Simulation summary

compound & symmetry & case & functional & result \\
\hline
P14Sr3 & P2_1/c & Ge_P, 4e (0.38, 0.71, 0.73), under optimal growth conditions for forming this defect & r2SCAN with HSE06 band edges & defect formation energy at mid-gap 0.67 eV \\
AsCaPSrZn & Cmc2_1 & (100) surface plane, top layer AsCaPSrZn, then AsCaPSrZn, from the bulk band edges & r2SCAN meta-GGA & ionization potential 3.90 eV \\
ordered MgSn0.5Ge0.5P2 & I-4 & (001) surface plane, top layer half a layer of P, then MgGe and, on the other side, top layer half a layer of P, then MgSn & r2SCAN meta-GGA & surface energy γ̄ (mean of top and bottom surfaces) 0.91 J m⁻²; position of filled surface states above the valence band edge 0.63 eV; unoccupied surface-state depth (E_c − E_ss) 0.75 eV; mean direction-averaged surface stress (tensile positive) 1.1 N/m \\
NbPS & Immm & (010) surface plane, top layer P, then Nb2S2 & r2SCAN meta-GGA & surface energy σ 0.58 J m⁻² \\